First-principles data

- Sc2GaN3 (P-3m1), (10-10) surface, 10.9 Å film: PW91 (remark: doubtful: it includes the strain energy of another functional's geometry) surface formation energy 2.7 J/m^2
- ordered ZnS0.8Te0.2 (Cm), Se_S defect (site 2 of 4), 1 out of 12: DFT (PBEsol) a 6.762 angstrom, b-axis length 3.904 angstrom, lattice parameter c 16.12 angstrom, average distance from the dopant site to its 4 nearest neighbors 2.444 angstrom, volume change per atom 1.036 %
- Ti-Mo-Al compound TiMoAl4 (Amm2), neutral V_Al defect (site 2 of 4), biaxially strained by -1% in the (010) plane (ordered-cell indices), supercell of 36 atoms: DFT (PBEsol) electronic DOS in a window of about ±0.4 eV centered on the Fermi energy 0.614 states/eV per atom
- orthorhombic NiGe (Pnma), (001) surface, 11.7 Å film: DFT (PBE) mean nearest-neighbour distance 2.364 angstrom, height difference between the highest and lowest nuclei in the film 10.53 angstrom, min. internuclear distance 2.346 angstrom